Computed values

When the Na interstitial at a (110) APB in GaAs in F-43m, No. 216 (after sliding sideways from the ideal structure, charge +1, relative to its lowest site in the bulk) is calculated with PBEsol on rescaled r²SCAN geometries (VASP) (remark: not checked against measurements), the relative energy of the site adjacent to 5 Ga and 5 As atoms at a distance of 1.0 Å from the middle of the fault is -0.010 eV and the relative energy of the site adjacent to 4 Ga and 6 As atoms at a distance of 3.0 Å from the middle of the fault is -0.084 eV. When substitutional Be solute on the B site at a coherent (111) twin boundary in BP in F-43m, No. 216 (a rotation twin, charge -1, relative to its site in the bulk on the polar fault's lower-energy side) is calculated with HSE06 on r²SCAN geometries (VASP) (remark: not checked against measurements; uncertain by about 0.005 eV from the potential step across the fault), the site energy at 1.0 Å from the fault center toward the anion face (hexagonal stacking) is -0.027 eV and the site energy at 1.6 Å from the fault center toward the cation face (cubic stacking) is -0.049 eV. We ran RPBE on rescaled r²SCAN geometries (VASP) on substitutional Zr solute on the Ag site at a coherent (111) twin boundary in Ag in Fm-3m, No. 225 (relative to its site in the bulk) (remark: not checked against measurements) and found that its site energy ΔE in a hexagonal (ABA) stacking environment, 0.0 Å from the central plane of the planar defect is 0.023 eV and its E_seg (cubic stacking, 2.4 Å from the fault midplane) is -0.001 eV. We ran r²SCAN (VASP) on Li interstitial at the (111) coherent twin boundary in InP in F-43m, No. 216 (a rotation twin, charge +1, relative to its lowest site in the bulk on the polar fault's lower-energy side) (remark: not checked against measurements; uncertain by about 0.005 eV from the potential step across the fault) and found that its defect site energy at a distance of 6.5 Å from the central plane of the fault in the anion-face direction (coordination: 4 P) is 0.016 eV and its relative defect energy ΔE at a site with 4 indium and 6 phosphorus neighbours, 7.3 Å from the fault mid-plane on the anion-face side is 0.536 eV. When interstitial lithium atom at an I₂-type stacking fault on (0001) in CdSe in P63mc, No. 186 (charge +1, relative to its lowest site in the bulk on the polar fault's lower-energy side) is calculated with r²SCAN (VASP) (remark: not checked against measurements; uncertain by about 0.01 eV from the potential step across the fault), the relative defect energy ΔE at a site with 4 selenium and 1 cadmium neighbours, 12.3 Å from the fault mid-plane on the anion-face side is 0.198 eV and the E_site (12.8 Å from the fault midplane toward the cation face, neighbors: 3 Se) is 0.052 eV. We ran PBEsol on rescaled r²SCAN geometries (VASP) on substitutional Hf on the Si site at the I3 (T2) (0001) stacking fault in Si in P63/mmc, No. 194 (charge 0, relative to its site in the bulk) (remark: not checked against measurements; a lower structure may be missing) and found that its site energy ΔE in a hexagonal (ABA) stacking environment, 1.2 Å from the central plane of the planar defect is 0.626 eV and its E_seg (cubic stacking, 2.0 Å from the fault midplane) is -0.034 eV.